First-principles data

Hf at the bcc Mo Σ19 (116)[1-10] symmetric tilt boundary (1 solute atom per 0.61 nm²) was studied in GGA-PBEsol (remark: the same calculation in r2SCAN missed its lab check), where its segregation energy from a substitutional site in bulk Mo (negative if bound) (most stable site) equals -1.16 eV. Within r2SCAN+rVV10, one triplet O2 molecule in amorphous-phase MgSiO3 (at rest in the lowest-energy site of one cell, centered 2.73 Å from the nearest atom of the pristine glass, shortest contact O–Mg 2.68 Å) (remark: a learned potential made the glass; the search can miss sites where the gas takes an electron or reacts) is found to have a harmonic wavenumber of the guest with the glass held still (highest mode) of 1590 cm-1, a harmonic wavenumber of the guest with the glass held still (2nd highest mode) of 180 cm-1, a harmonic wavenumber of the guest with the glass held still (3rd highest mode) of 150 cm-1, a harmonic wavenumber of the guest with the glass held still (4th highest mode) of 110 cm-1, a harmonic wavenumber of the guest with the glass held still (5th highest mode) of 90 cm-1 and a harmonic wavenumber of the guest with the glass held still (6th highest mode) of 70 cm-1. An ordered monolayer of the phosphonic acid C12H27O3P (R-PO(OH)2 → RPO3* + H2, R = dodecyl) on pristine (111) facet of Ir (packing density 5.24 molecules/nm², 1 per supercell) was studied in BEEF-vdW on rev-vdW-DF2 geometries (remark: not checked against measurements), where its work function of the uncoated surface equals 5.72 eV. Si-O bond breaking by H2O, with assistance from H3PO4, in the water-solvated Si(OH)3-OSi(OSiH3)3 cluster model of SiO2 (with 3 extra explicit water molecules and 1 M etchant, via an associative route) was studied in LC-ωPBE-D3(BJ)/SMD//B3LYP-D4 (remark: this method missed its lab check; the change with temperature is unreliable), where its log10 of the Eyring rate per bond in s⁻¹ (80 °C, 1 mol/L of etchant) equals 1.5 and its log10 of the Eyring rate per bond in s⁻¹ (160 °C, 1 mol/L of etchant) equals 1.5. The band of the N-C stretch of CH3 bonded to N (mixed with the C-C stretch of CH3 bonded to C; the lower in wavenumber of 2 such; one mode per cell) at the reacting site after the step O-H* + Hf(NEtMe)4 → O-Hf(NEtMe)3* + HNEtMe on Ge(100)-(2×1) with 0.5 ML OH and 0.5 ML H (one of each on every dimer, OH all on one side of the row) (cell area 1.3 nm²) was studied in r2SCAN+rVV10 (remark: the product may have lower forms), where its harmonic wavenumber equals 1029 cm-1. Within r2SCAN+rVV10, the etch step (*N)2(*NH)Si(OH) + HF(g) + NH3(g) → (*N)(*NH)SiF(OH) + *NH + NH3(g) (HF breaking the Si-N back bond (to *N), with NH3 as the proton's relay) on (0001)-oriented β-Si3N4 covered by OH and NH species at respective areal densities of 6.0 and 6.0 per nm² (1.50 nm² surface cell) (remark: this method missed its lab check on barriers; a higher saddle may lie on the way; a proton is already shared or passed in the adsorbed state; the saddle covers only a later part of the step; the surface is metastable, as it has a lower form) is found to have an activation barrier (from the adsorbed state) of 1.47 eV and an overall barrier (largest rise from any state to a later one, desorption included) of 1.47 eV. an unsupported 3-cation-layer ZrO2 (111) slab cleaved from the centrosymmetric orthorhombic Pbcn phase (Miller indices referred to a 5.0 × 5.6 × 5.2 Å cell, clean surface) was studied in r2SCAN+rVV10 (remark: not checked against measurements; the Pbcn crystal isn't quite a minimum; it may have no barrier to the lower form; only metastable), where its surface stress along the cell's 7.22 Å edge (positive if tensile) equals 4.09 N/m, its surface stress perpendicular to the cell's 7.22 Å edge (positive if tensile) equals 2.98 N/m and its magnitude of the shear surface stress along the cell's 7.22 Å edge equals 1.19 N/m. Within B3LYP-D4/C-PCM, aqueous-phase HCl attack cleaving the Ti–N linkage of the Ti(OH)3-NH2 cluster representing an oxidized titanium nitride surface (pathway with the new ligand coordinating to the metal first, 3 additional explicit waters, preformed etchant complex at 1 mol/L) (remark: this method missed its lab check; the metal has fewer neighbors than in many solids, so may react far more easily than its film; the metal may hold too few waters; ωB97M-V's barriers on metals are below measured ones) is found to have a Gibbs energy rise at 25 °C (between the two points that set ωB97M-V's barrier) of 41.8 kJ/mol. Manganese incorporated on the carbon sublattice in 4H-SiC (No. 186) (4H structure, C(k) site, net charge +1, spin 2S = 2, Mn off-site as in an interstitial–vacancy complex, free-carrier scattering omitted, isotropic average) was studied in PBEsol (partly with r2SCAN force constants) + T-matrix and Boltzmann transport (remark: the same calculation in r2SCAN missed its lab check on dopants that give free carriers; the defect's scattering is probably a little low; leaves out scattering by the defect's spin or reorientation; from a small supercell, whose images affect the defect strongly), where its lattice thermal conductivity at 300 K (1e17 defects/cm³) equals 421 W/(m K), its lattice thermal conductivity at 300 K (1e18 defects/cm³) equals 393 W/(m K), its lattice thermal conductivity at 300 K (1e19 defects/cm³) equals 284 W/(m K) and its lattice thermal conductivity at 300 K (1e20 defects/cm³) equals 142 W/(m K). Within ωB97X-D3(BJ), the gas-phase protolysis Ni(CH2CHCH2)Cp + HBr → NiCpBr + CH3CHCH2 is found to have a Ni-C distance (reacting bond in the first reactant) of 1.94 Å, a Ni-C Mayer bond order (reacting bond in the first reactant) of 1.96, a Hirshfeld charge on the Ni in the first reactant of 0.10 e, a H-Br distance (reacting bond in the second reactant) of 1.42 Å and a H-Br Mayer bond order (reacting bond in the second reactant) of 0.99. Within r²SCAN, an O atom (bonded to 2 In and 2 Zn; 3.10 Å from the defect) at interstitial H (charge -1; as a hydroxyl; nearest metals Zn at 2.3 Å, Zn at 2.4 Å, Zn at 2.5 Å, Zn at 2.6 Å and In at 2.8 Å) in amorphous multicomponent oxide with In, Ga and Zn cations in a mole ratio of 2:1:3 (remark: not checked against measurements; a learned potential made the glass; metals trap two of the electrons, and in HSE06 such forms are almost never as stable as charge +1; includes a lasting rearrangement of the glass; without the cell's charged background, about 0.2 eV higher per unit of positive charge; with the core hole its sign may differ) is found to have an initial-state O 1s binding-energy shift (relative to its element's mean in the defect-free film) of -0.14 eV and an initial-state O 1s binding-energy shift (relative to the same atom without the defect) of -0.24 eV. Within rev-vdW-DF2, SiH3SiH2 adsorbed on a silicon-terminated NbSi2(10-12) slab precovered with 5.2 iodine atoms per nm² (surface cell area 1.53 nm²) (remark: this method missed its lab check on clean surfaces; the layer rearranges into a higher form than its reference, and a lower one may exist; an adsorbed state may be short-lived; the clean surface was searched harder than the layer) is found to have a change in adsorption energy from the clean surface (positive if weaker) of 0.70 eV.